First-principles data

According to r2SCAN+rVV10, ScPaF8 (space group Pm-3m) has a magnetic moment per atom of 0.00 μB/atom.

At the r2SCAN meta-GGA level, the cobalt zinc hydride Co3ZnH (space group Pm-3m) shows a crystal density of 8.62 g cm⁻³, an energy relative to competing phases of 99 meV/atom, an E_coh per atom of 3.51 eV atom⁻¹ and an electronic density of states at the Fermi level N(E_F) of 0.91 per eV per atom.

According to r2SCAN meta-GGA, Ba2CaBN3 (space group P4/mmm) has a crystal density of 4.59 g cm⁻³, an energy relative to competing phases of 83 meV/atom and an E_coh per atom of 4.82 eV atom⁻¹.

At the DFT (PBEsol) level, the lithium molybdenum nitride Li3Mo6N8 (space group R-3m) shows a crystal density of 6.81 g cm⁻³ and an electronic density of states at the Fermi level N(E_F) of 0.25 per eV per atom.